First-principles data

## Ba2FeVO6 (space group Pmm2)
DFT-r2SCAN results
remark: doubtful: it includes the strain energy of another functional's geometry
ΔEf: -2.64 eV per atom

## tetragonal KCuTeN2 (space group #115)
PET-OMat-S (machine-learned potential) results
ΔEf: 0.66 eV per atom

## tetragonal Pb2Si3Ge5 (space group #119)
PET-MAD-S 1.6 (machine-learned potential) results
ΔEf: 0.16 eV per atom

## trigonal W3MoS7Se (space group #156)
DFT (LDA) results
remark: doubtful: it includes the strain energy of another functional's geometry
ΔEf: -1.00 eV per atom

## hexagonal NbSeTe (space group #187), P-6m2 ordering, 35% unlike pairs
DFT (LDA) results
remark: doubtful: it includes the strain energy of another functional's geometry
ΔEf: -0.64 eV per atom

## monoclinic SnSi3O8 (space group #5)
PBE+D3 results
remark: doubtful: it includes the strain energy of another functional's geometry
ΔEf: -2.37 eV per atom

## hexagonal zirconium monocarbide (space group #186), P63mc starting geometry (form 1)
RPBE results
remark: doubtful: it includes the strain energy of another functional's geometry
ΔEf: -0.39 eV per atom
expt.: ZrC (Fm-3m): formation enthalpy -196.65 kJ/mol (298 K)

## LuGa2AlO6 (space group R3)
MACE-MPA-0 (machine-learned potential) results
ΔEf: -2.70 eV per atom

## monoclinic Pt2Ru2GeSi3 (space group #6)
WC results
remark: doubtful: it includes the strain energy of another functional's geometry
ΔEf: -0.62 eV per atom

## orthorhombic GePt3S4 (space group #47)
PET-OMAD-S (machine-learned potential) results
ΔEf: -0.31 eV per atom

## tetragonal CsMn2P2 (space group #139)
BLYP results
remark: doubtful: it includes the strain energy of another functional's geometry
ΔEf: -0.52 eV per atom

## HfZr3Se8 (space group R-3m)
DFT-PBE results
ΔEf: -1.07 eV per atom

## hexagonal AgSb (space group #194)
PET-OMat-S (machine-learned potential) results
ΔEf: 0.08 eV per atom

## hexagonal Al3Ge (space group #194)
DFT-PBEsol results
remark: doubtful: it includes the strain energy of another functional's geometry
ΔEf: 0.09 eV per atom

## orthorhombic Co2ZrO5 (space group #63)
PBE+U results
ΔEf: -2.14 eV per atom

## trigonal Pb3SeTe2 (space group #164)
PET-OMat-S (machine-learned potential) results
ΔEf: -0.46 eV per atom